{"compound": "6R-calcium disilicide", "system": "substitutional Na on the Ca site (Na_{Ca}), 1 out of 8", "method": "LAK", "density of states within about 0.4 eV of the Fermi level [states/eV per atom]": 0.099}
{"compound": "NiPtRuV", "space_group": "Pmmm, orthorhombic", "system": "substitutional Nb on the vanadium site (Nb_{V}), 1 out of 8", "method": "vdW-DF2", "density of states within about 0.4 eV of the Fermi level [states/eV per atom]": 0.966}
{"compound": "CrTa2B2", "space_group": "P4/mbm, tetragonal", "method": "optB88-vdW", "density of states within about 0.4 eV of the Fermi level [states/eV per atom]": 0.294}
{"compound": "Ti2TaHfSe8", "space_group": "C2/m, monoclinic", "method": "LDA", "density of states within about 0.4 eV of the Fermi level [states/eV per atom]": 0.458}
{"compound": "Zr5Hf2C7", "space_group": "R-3m, rhombohedral", "system": "neutral C vacancy (V_{C}) (site 2 of 4), supercell of 42 atoms", "method": "PBEsol", "density of states within about 0.4 eV of the Fermi level [states/eV per atom]": 0.181}
{"compound": "NiPdPt2Fe6", "space_group": "P4mm, tetragonal", "system": "substitutional Ga on the Pt site (Ga_{Pt}) (site 2 of 2), with 25% gallium", "method": "LDA", "density of states within about 0.4 eV of the Fermi level [states/eV per atom]": 1.114, "spin polarisation near the Fermi level [%]": -43.80, "net spin moment of the cell [μB]": 33.92, "largest spin moment on one atom [μB]": 2.703}
{"compound": "InMg7", "space_group": "P-6m2, hexagonal", "system": "substitutional Sn on the Mg site (Sn_{Mg}) (site 2 of 3), with 4.76% tin", "method": "LDA", "density of states within about 0.4 eV of the Fermi level [states/eV per atom]": 0.413}
{"compound": "In3AgAu12", "space_group": "Amm2, orthorhombic", "system": "neutral In-on-Au antisite defect (In_{Au}) (site 2 of 6), supercell of 32 atoms", "method": "r2SCAN", "density of states within about 0.4 eV of the Fermi level [states/eV per atom]": 0.286}
{"compound": "LaPt4Zn6", "space_group": "P-6m2", "method": "r2SCAN+SOC", "density of states within about 0.4 eV of the Fermi level [states/eV per atom]": 0.343}
{"compound": "Hf2ZrVN4", "space_group": "R3m", "method": "r2SCAN", "density of states within about 0.4 eV of the Fermi level [states/eV per atom]": 0.475}
{"compound": "Pt5IrLa8", "space_group": "I-4, tetragonal", "system": "substitutional Hf on the La site (Hf_{La}) (next to 3 Pt), with 6.25% hafnium", "method": "MS-B86bl", "density of states within about 0.4 eV of the Fermi level [states/eV per atom]": 0.797}
{"compound": "Mo2W4NbTa", "space_group": "P-4m2, tetragonal", "system": "substitutional Zr on the W site (Zr_{W}) (site 1 of 3), with 25% zirconium", "method": "HSE06", "density of states within about 0.4 eV of the Fermi level [states/eV per atom]": 0.630}
{"compound": "Mo2NbTaS8", "space_group": "Pmm2, orthorhombic", "system": "neutral Ta-on-Mo antisite defect (Ta_{Mo}) (site 2 of 2), supercell of 24 atoms", "method": "OFR2", "density of states within about 0.4 eV of the Fermi level [states/eV per atom]": 0.504}
{"compound": "Pd9Ca2Sb4", "space_group": "P-3m1, trigonal", "system": "substitutional Y on the Ca site (Y_{Ca}), with 25% yttrium", "method": "PBEsol", "density of states within about 0.4 eV of the Fermi level [states/eV per atom]": 0.489}
{"compound": "FeCo2Pt", "space_group": "P4mm", "system": "neutral Fe vacancy, 32-atom cell", "method": "optPBE-vdW", "density of states within about 0.4 eV of the Fermi level [states/eV per atom]": 1.079, "spin polarisation near the Fermi level [%]": -49.35, "net spin moment of the cell [μB]": 47.7, "largest spin moment on one atom [μB]": 2.742}
{"compound": "Cu10MgSr", "space_group": "Pmmm, orthorhombic", "method": "r2SCAN+SOC", "density of states within about 0.4 eV of the Fermi level [states/eV per atom]": 0.320}
{"compound": "Fe3B4", "space_group": "Immm, orthorhombic", "method": "PBEsol", "density of states within about 0.4 eV of the Fermi level [states/eV per atom]": 0.612, "spin polarisation near the Fermi level [%]": -32.78, "largest spin moment on one atom [μB]": 1.179}
{"compound": "SrCa2Mg9", "space_group": "R-3m", "system": "Sc substituting for Ca, 1 in 8", "method": "r2SCAN", "density of states within about 0.4 eV of the Fermi level [states/eV per atom]": 0.581}
{"compound": "G-phase Al12Mn", "system": "substitutional Si on the Mn site (Si_{Mn}), 1 out of 4", "method": "HSE06", "density of states within about 0.4 eV of the Fermi level [states/eV per atom]": 0.331}
{"compound": "Y5Al3C4", "space_group": "P4/mbm", "system": "B substituting for C (next to 2 Al), 12.5% B", "method": "AM05", "density of states within about 0.4 eV of the Fermi level [states/eV per atom]": 0.376}
{"compound": "L12 GaFe3", "space_group": "Pm-3m, cubic", "system": "substitutional Pt on the Fe site (Pt_{Fe}), with 16.7% platinum", "method": "HSE06", "density of states within about 0.4 eV of the Fermi level [states/eV per atom]": 0.352, "spin polarisation near the Fermi level [%]": -32.78, "net spin moment of the cell [μB]": 14.61, "largest spin moment on one atom [μB]": 3.158}
{"compound": "MgIr2O6", "space_group": "P42/mnm", "system": "neutral Ir vacancy, 36-atom cell", "method": "r2SCAN+D3(BJ)", "density of states within about 0.4 eV of the Fermi level [states/eV per atom]": 0.464}
{"compound": "Sr2Au3AgAl4", "space_group": "C222", "system": "Ga substituting for Al (site 3 of 3), 1 in 12", "method": "HSE06", "density of states within about 0.4 eV of the Fermi level [states/eV per atom]": 0.397}
{"compound": "MoTa5N6", "space_group": "P31m, trigonal", "system": "neutral H interstitial (H_{i}), supercell of 36 atoms", "method": "r2SCAN", "density of states within about 0.4 eV of the Fermi level [states/eV per atom]": 0.334}